Calculated properties

## monoclinic hafnium dioxide, barium-tantalum pair (BaHf–TaHf), net spin 1 μB at charge -2 and 2 μB at charge -3
HISS results
remark: the spin is unsure; the pair isn't bound at some charges; this method missed its lab check
transition level above valence band (-2/-3): 6.35 eV
transition level below conduction band (-2/-3): 0.23 eV

## MgAl2O4 in the amorphous state, one Ar atom
transition-state theory on r2SCAN on r2SCAN+rVV10 geometries results
remark: not checked against measurements; a learned potential made the glass; uncertain by an order of magnitude or more; a real film may be far more permeable; in some cells a lower path may be missing
log10 of the permeability in mol/(m s Pa) (dilute gas, 25 °C, median over 5 cells): -94.3
log10 of the permeability in mol/(m s Pa) (dilute gas, 200 °C, median over 5 cells): -64.6
log10 of the permeability in mol/(m s Pa) (dilute gas, 400 °C, median over 5 cells): -49.6